Calculated properties

## tetragonal SnGe3 in P-4m2, #115
RPA@r²SCAN results
enthalpy of formation: 0.05 eV per atom